* Sc-substituted SrZrO3 perovskite (2 Sc replacing Zr, 1 O vacancy, 8-f.u. cell), lowest-energy configuration found, zero stress, space group Pm: r2SCAN+rVV10 (remark: not checked against measurements) mean bond length of Sr 2.670 Å, shortest bond of Sr 2.486 Å, effective coordination number of Sr 7.5, largest displacement of Sr from its ideal site 0.21 Å, mean bond length of Zr 2.096 Å, shortest bond of Zr 2.074 Å
* SrZrO3 in the perovskite structure with 1 Al and 1 F substituting for Zr and O, respectively, per 8 f.u., most favorable arrangement found, P1 symmetry, no external stress: r2SCAN+rVV10 (remark: not checked against measurements) mean bond length of Sr 2.691 Å, shortest bond of Sr 2.475 Å, effective coordination number of Sr 8.3, largest displacement of Sr from its ideal site 0.19 Å, mean bond length of Zr 2.086 Å, shortest bond of Zr 1.982 Å
* periodic (111) heterostructure of alternating B1-phase SrO and BaO layers, period: 2 + 2 cation planes, stress: zero, space group: R-3m: r2SCAN+rVV10 (remark: not checked against measurements) mean bond length of Sr 2.610 Å, shortest bond of Sr 2.609 Å, effective coordination number of Sr 6, largest displacement of Sr from its ideal site 0.10 Å, mean bond length of Ba 2.724 Å, shortest bond of Ba 2.724 Å
* perovskite SrHfO3 with 1 La for Sr and 1 Li for Sr in 8 formula units, lowest arrangement found, stress-free, space group Pm: r2SCAN+rVV10 (remark: not checked against measurements) mean bond length of Sr 2.658 Å, shortest bond of Sr 2.472 Å, effective coordination number of Sr 8, largest displacement of Sr from its ideal site 0.24 Å, mean bond length of La 2.567 Å, shortest bond of La 2.424 Å